Calculated properties

Task: estimate the rVV10 result for Hf3ZrSe12 [Cm].
Answer: alloy formation enthalpy from the P21/m parent compounds HfSe3 and ZrSe3 -0.006 meV per atom

Task: estimate the rVV10 result for ordered Hf0.5Zr0.5Se3 [P-1, triclinic].
Answer: alloy formation enthalpy from the P21/m parent compounds HfSe3 and ZrSe3 -0.093 meV per atom

Task: estimate the MS1 result for HfZr3Se12 [Cm] (remark: doubtful: it includes the strain energy of another functional's geometry).
Answer: alloy formation enthalpy from the P21/m parent compounds HfSe3 and ZrSe3 0.112 meV per atom